Computed values

Calculations on the gas-phase abstraction process Al(CH₃CH(CH₃)O)(CH₃)₂ + Br → Al(CH₃CH(CH₂)O)(CH₃)₂ + HBr with ωB97X-D3(BJ) yield a reaction entropy at 298 K and 1 bar of 23.9 J/(mol K) and a zero-point contribution to the reaction enthalpy of -22.9 kJ/mol.

Calculations on Hf₀.₅Zr₀.₅O₂ (polar orthorhombic Pca2₁) doped with Ba on 6.25% of the cation sublattice and charge-balanced by vacancies on 3.12% of O sites ((111) film at -2% biaxial strain, one quasi-random Hf15Zr15Ba2O62 cell, lowest unconstrained path found for polarization reversal in 32 formula units) with r2SCAN (remark: not checked against measurements; the path passes a structure below both polar states) yield a switching barrier of 15.7 meV per formula unit.

With PBEsol on rescaled r2SCAN geometries, we obtain for a free-standing [001] NW (diameter 0.63 nm) of tetragonal Pt₂Si (diplatinum silicide) (I4/mmm) (12 atoms per repeat, as Pt8Si4, 300 K, current along the wire) (remark: not checked against measurements) a ballistic conductance (Fermi level shifted by -0.2 eV) of 1.90 G₀, a ballistic conductance (Fermi level shifted by -0.1 eV) of 2.10 G₀, a ballistic conductance (Fermi level shifted by +0.1 eV) of 2.92 G₀ and a ballistic conductance (Fermi level shifted by +0.2 eV) of 2.32 G₀.

With LAK ΔSCF on r2SCAN geometries, we obtain for the O atom (of those within 4 Å) whose 1s level changes most at an O vacancy (charge 0) in amorphous In-Ga-Zn oxide (In:Ga:Zn = 10:1:1) (remark: not checked against measurements; a learned potential made the glass; some sites may ionize in a larger cell; some sites aren't minima in HSE06; some sites include a lasting rearrangement of the glass) a core-level O 1s binding-energy shift (relative to its element's mean in the defect-free film, mean over the 8 sites where it's bonded to 4 In) of -0.05 eV.

Calculations on CH₃NH* → CH₃N* + H* on Al/Cu-terminated θ-CuAl₂(101) with harmonic transition-state theory on rev-vdW-DF2 (remark: this method missed its lab check on barriers) yield a log10 of the forward rate constant in s⁻¹ (200 °C) of 1.1, a log10 of the forward rate constant in s⁻¹ (300 °C) of 3.3, a log10 of the forward rate constant in s⁻¹ (400 °C) of 4.8 and a log10 of the backward rate constant in s⁻¹ (300 °C, per site at unit coverages) of 2.5.

Calculations on an isolated Mn adatom on Cu(110) under 1.5% biaxial compressive strain with PBEsol (remark: the same calculation in r2SCAN+rVV10 missed its lab check on metal adatoms) yield an adsorption energy from the free atom (negative if bound) of -3.333 eV.

Calculations on the reaction O-HfCl3* + O → O-HfOCl2* + Cl (ligand's substitution by a radical; following O-H* + HfCl4 → O-HfCl3* + HCl; the grafted Hf is bonded to two O and one OH of the surface) on hydroxylated monoclinic HfO₂(1̄11), with 2.3 terminal OH and 2.3 bridging OH per nm² (1.31 nm² cell) with HSE06-D3(BJ)//r2SCAN+rVV10 yield a computed gap of the thin slab with its surface states (before the step) of 5.54 eV, a highest occupied level of the slab (before the step, relative to vacuum) of -8.43 eV, a lowest unoccupied level of the slab (before the step, relative to vacuum) of -2.89 eV, a computed gap of the thin slab with its surface states (after the step, with any gaseous product gone) of 2.50 eV, a highest occupied level of the slab (after the step, with any gaseous product gone, relative to vacuum) of -8.40 eV and a lowest unoccupied level of the slab (after the step, with any gaseous product gone, relative to vacuum) of -5.90 eV.

With HSE06-D3(BJ)//r2SCAN+rVV10, we obtain for the reaction H* + H* → H2(g) (recombinative desorption) at an adatom and the nearest rest atom (Ge-H and Sn-H) on otherwise clean Ge(111)-2x2 adatom structure (1.66 nm² cell) (remark: not checked against measurements) a reaction energy (to the separated products) of 0.25 eV, a reaction energy (to the adsorbed products, before desorption) of 0.20 eV and a desorption energy of the gaseous product of 0.05 eV.

Calculations on arsenic incorporated on the oxygen sublattice in alpha-gallia (R3̄c) (charge +5, As relaxed off the site, like an interstitial beside a vacancy, no free-carrier scattering, 1e20 defects/cm³, 300 K, relaxation-time approximation) with HSE06 (partly with r2SCAN force constants) + T-matrix and Boltzmann transport (remark: the same calculation in r2SCAN missed its lab check on dopants that give free carriers; the defect's scattering is probably a little low; rough, as a distortion around the defect is nearly unstable) yield a phonon frequency (below which 50% of the heat is carried) of 2.8 THz and a phonon mean free path (below which 50% of the heat is carried) of 17 nm.

Calculations on the protonolysis reaction PtF₆ + CH₃CH(CH₃)OH → Pt(CH₃CH(CH₃)O)F₅ + HF in the gas phase with r2SCAN-D4//ωB97X-D3(BJ) (remark: the same calculation in ωB97M-V missed its lab check on transition metals' reaction enthalpies; a species has a lower, rearranged form; strong spin-orbit coupling is left out) yield a reaction enthalpy at 298 K of -125.7 kJ/mol.

With RPBE, we obtain for N diffusion along the Σ5 (210)[001] symmetric tilt grain boundary in fcc Ir (remark: the same calculation in r2SCAN missed its lab check) an activation energy including any defect formation (along [001]) of 0.53 eV, an activation energy including any defect formation (along [1-20]) of 1.12 eV, an activation energy in the easiest direction minus the bulk's of -1.47 eV and an activation energy in the easiest direction minus the bulk's, plus the segregation energy of -2.60 eV.

With r2SCAN+rVV10, we obtain for Ga+Gd co-substituted rocksalt AlN (cation-site fractions: 12.5% Ga, 12.5% Gd) (stress-free, one quasi-random Al36Ga6Gd6N48 cell) a volume per cation site of 18.86 Å³.

Calculations on a surface Ti atom (bonded to 3 N, and to O of the adsorbate; level with the adsorbate-free surface's top heavy atom; one of 6 alike) beside reacted RuO4 (split into Ru (on Ti) and 4 × O (on Ti)) on bare TiN(111), ending in Ti (coverage 1.08 per nm²) with r2SCAN+rVV10 (remark: other products may be lower) yield a shortest bond length Ti-N of 2.06 Å, a longest bond length Ti-N of 2.14 Å and a bond length Ti-O (to the adsorbate) of 1.94 Å.

With r2SCAN, we obtain for a Ga atom (bonded to 4 O; 3.27 Å from the defect) at interstitial H (charge +1; as a hydroxyl; nearest metals Zn at 2.4 Å, Zn at 2.4 Å, Zn at 2.4 Å, Zn at 2.7 Å and Ga at 2.7 Å) in amorphous oxide of Ga and Zn in the atomic ratio 1:1 (remark: such values missed their lab check; a learned potential made the glass) a quadrupole coupling C_Q of ⁷¹Ga of 15.3 MHz and a field-gradient asymmetry η of 0.17.

Calculations on randomly distributed Pt_Ni substitutional defects in cubic NiAl (nickel monoaluminide) (Pm3̄m) (6.1 per 100 lattice sites, or 12% of the Ni sites) with PBEsol yield a shortest distance from Pt to the nearest Pt of 2.89 Å, a shortest distance from Pt to the nearest Ni of 2.81 Å, a shortest distance from Pt to the nearest Al of 2.51 Å, a shortest distance from Ni to the nearest Ni of 2.79 Å, a shortest distance from Ni to the nearest Al of 2.42 Å and a shortest distance from Al to the nearest Al of 2.71 Å.

Calculations on gold incorporated on the silicon sublattice in 4H-carborundum (4H polytype, charge -2, spin 1/2, on the hexagonal site of Si, about Cs symmetry, nucleus: Si with 4 C at 1.80 to 1.90 Å, 3.12 Å from the atom with the most spin, mean of 2 alike) with r2SCAN on HSE06 geometries yield a net spin on the atom (in its Voronoi cell) of 0.005 electrons.

Calculations on a surface Cl atom (bonded to Al of the adsorbate; 2.2 Å above the adsorbate-free surface's top heavy atom) beside reacted AlEt3 (split into C4H10AlCl (with Cl from the slab, with no bond to the surface) and C2H5 (on Si)) on (100)-oriented Si₀.₅Ge₀.₅ in the 2×1 dimer reconstruction with one chemisorbed Cl at every dimer atom (coverage 0.82 per nm²) with HSE06 ΔSCF on r2SCAN+rVV10 geometries (remark: its lab check passed, but had no case like this; one random arrangement of the alloy; other products may be lower) yield a core-level Cl 2p3/2 binding energy (from the vacuum level of the adsorbate-free surface, calibrated to one measured line) of 203.60 eV.

With r2SCAN, we obtain for O_Sb at the Sb core of the 30° Shockley partial dislocation in cubic AlSb (aluminium antimonide) (F4̄3m) (Burgers vector 1/6⟨112⟩, line along ⟨110⟩, glide plane (111), core structure: glide set, with its core atoms paired along the line, one defect per 17.5 Å of line) (remark: this method missed its lab check in Si; includes the potential of a charged line, which depends on the cell) a binding energy to the dislocation (positive if they attract, charge -1) of 1.95 eV.

With r2SCAN, we obtain for a Zn atom (bonded to 5 O; to 4 O without the defect; 2.44 Å from the defect) at interstitial H (charge -1; as a hydroxyl; nearest metals Zn at 2.4 Å, Ga at 2.6 Å, In at 2.7 Å, In at 2.8 Å and Ga at 3.0 Å) in amorphous InGaZnO_x (In/Ga/Zn molar ratio 2/3/1) (remark: such values missed their lab check; a learned potential made the glass; it may ionize in a larger cell; metals trap two of the electrons, and in HSE06 such forms are almost never as stable as charge +1) a quadrupole coupling C_Q of ⁶⁷Zn of -26.8 MHz and a field-gradient asymmetry η of 0.86.

Calculations on a Ga atom (bonded to 4 O at 1.80 to 1.85 Å) in amorphous oxide of In and Ga in the atomic ratio 1:5 (defect-free, quenched sample 8) with r2SCAN with semicore states (remark: such values missed their lab check; a learned potential made the glass) yield a quadrupole coupling C_Q of ⁷¹Ga of -11.6 MHz.

With r2SCAN+rVV10//rev-vdW-DF2, we obtain for the reaction cyclo[CCCHCH(O)CH]* → CHCCCHCHO* on Rh(100) (remark: not checked against measurements) a reaction energy (each species adsorbed separately) of -0.70 eV.

With ωB97X-D3(BJ), we obtain for the gas-phase oxidative-addition TS for Ru(CH₂CHCH₂)₂ + N₂H₄ → Ru(CH₂CHCH₂)₂(NH₂)₂ (singlet path, step 2 of 2) (remark: spin-contaminated) a magnitude of the imaginary frequency of 1059 cm-1, a total Hirshfeld charge on the first reactant's atoms of -0.07 e and a magnitude of the net spin population on the first reactant's atoms of 0.39.

With HSE06, we obtain for a near-interface Ge vacancy in SiO₂/Si₀.₇₅Ge₀.₂₅(110) (Si₀.₇₅Ge₀.₂₅ pseudomorphic to Si) (2.6 Å into the Si0.75Ge0.25 from interface 2, at a site bonded to 4 Si) (remark: one site in one model; shallow levels aren't counted; includes a wider rearrangement of the stack; the defect moves or rebonds away from this site) a stable charge with the Fermi level at the VBM of Si0.75Ge0.25 of 0.00 e and a stable charge with the Fermi level at the CBM of Si0.75Ge0.25 of -1 e.

Calculations on a single W adatom at a type-A step edge (square microfacet) of Re(0001) with RPBE yield an energy at the step's foot relative to the terrace of -1.035 eV.

Calculations on an O atom (bonded to 1 In and 3 Zn; 3.23 Å from the defect) at an O vacancy holding one H (charge +1; as H on metal; the missing O was bonded to 4 Zn; nearest metals Zn at 1.9 Å, Zn at 2.0 Å, Zn at 2.2 Å, Zn at 2.3 Å and Zn at 2.7 Å) in amorphous oxide of In and Zn in the atomic ratio 1:5 with r2SCAN (remark: such values missed their lab check; a learned potential made the glass) yield a quadrupole coupling C_Q of ¹⁷O of 2.19 MHz and a field-gradient asymmetry η of 0.80.

With PBEsol on r2SCAN geometries, we obtain for the germanium interstitial in cubic RuSi (ruthenium monosilicide) (Pm3̄m) (remark: not checked against measurements; it pushes an atom of Si off its site) a solution energy (against bulk Ge) of 7.33 eV.

With rev-vdW-DF2, we obtain for the band of the O-H stretch of weakly hydrogen-bonded OH bonded to Si (one mode per cell) at the reacting site after the step O-H* + Mo(NMe2)4 → O-Mo(NMe2)3* + HNMe2 on α-cristobalite SiO2(101) with 4.9 single silanols per nm² (1.6 nm² cell) (remark: such values missed their lab check in r2SCAN+rVV10; the product may have lower forms) a harmonic wavenumber of 3572 cm-1.

Calculations on a Zn atom (bonded to 4 O; 3.72 Å from the defect) at interstitial H (charge +1; as a hydroxyl; nearest metals Ga at 2.3 Å, Ga at 2.4 Å, Ga at 2.6 Å, Zn at 2.6 Å and Zn at 3.0 Å) in amorphous oxide of Ga and Zn in the atomic ratio 2:1 with r2SCAN (remark: not checked against measurements; a learned potential made the glass; without the cell's charged background, about 0.2 eV higher per unit of positive charge; with the core hole its sign may differ) yield an initial-state Zn 1s binding-energy shift (relative to its element's mean in the defect-free film) of -0.38 eV and an initial-state Zn 1s binding-energy shift (relative to the same atom without the defect) of 0.08 eV.

With r2SCAN, we obtain for amorphous Si₃N₄ with one added W atom (charge +1, mean over cells' lowest sites) (remark: this method missed its lab check; a learned potential made the glass; the guest binds to a flaw of the glass in some cells) a distance from W to its nearest atom of 2.00 Å.

Calculations on platinum incorporated on the carbon sublattice in orthorhombic Si₂CN₄ (silicon carbodiimide nitride) (Aea2) with r2SCAN with HSE06 band edges yield a zero phonon line (hole capture at charge -1) of 3.29 eV, a relaxation energy (hole capture at charge -1) of 1.42 eV, a mean phonon energy (hole capture at charge -1) of 60 meV, a classical barrier to nonradiative capture (hole capture at charge -1) of 0.61 eV and an emission width at 300 K (hole capture at charge -1) of 0.76 eV.

Calculations on C on F's site in CaF2 (Fm-3m) with r2SCAN (remark: this charge state isn't settled) yield a Bader charge of the C atom (defect charge -2) of -1.80 e and a Bader charge of the C atom (defect charge -3) of -2.23 e.

Calculations on a single Ta adatom on W(110) under 1.5% of biaxial tension with PBEsol (remark: the same calculation in r2SCAN+rVV10 missed its lab check on metal adatoms) yield an adsorption energy from the free atom (negative if bound) of -8.130 eV.